First-principles data

formula & system & theory & remark & result \\
\hline
elemental silicon & silicon-antimony pair (Si_i–Sb_Si), charge 0, spin 1/2, about Cs symmetry, nucleus: Sb with 2 Si at 2.45 to 2.47 Å, part of the defect and with the most spin & PBEsol on HSE06 geometries & - & ¹²¹Sb NQCC -315 MHz; N↑ − N↓ in the atom's Voronoi cell 0.319 electrons \\
reaction HCOOH(g) → 3/4 CO2(g) + 1/4 CH4(g) + 1/2 H2O(g) & - & RPBE//rev-vdW-DF2 & not checked against measurements & electronic energy change of the reaction, ΔE -0.62 eV; free energy of reaction, ΔGr, at 200 °C and a partial pressure of 1 bar for each gas -0.92 eV; free energy of reaction, ΔGr, at 300 °C and a partial pressure of 1 bar for each gas -0.98 eV; free energy of reaction, ΔGr, at 400 °C and a partial pressure of 1 bar for each gas -1.04 eV \\